HSE06 run on CsTh2Te6 (space group Amm2) finished: magnetic moment = 0.00 μB per atom
PBE run on MgCuAlAs2 (space group P3m1) finished: magnetic moment = 0.00 μB per atom
r2SCAN run on Li-Sn compound LiSn (space group #171) finished: magnetic moment = 0.00 μB per atom
r2SCAN+D4 run on Br₃NbSe (space group #13) finished: magnetic moment = 0.00 μB per atom
r2SCANh run on RhH2 (space group Fm-3m) finished: magnetic moment = 0.00 μB per atom
r2SCAN run on lithium radium europium hydride (Li₂RaEuH₆) (space group #123) finished: magnetic moment = 0.70 μB per atom
PBE run on YCo2Si2 (space group I4/mmm) finished: magnetic moment = 0.00 μB per atom
r2SCAN+rVV10 run on As₂Eu₃GeLi₄ (space group #166) (remark: the magnetic order is undecided) finished: magnetic moment = 0.00 μB per atom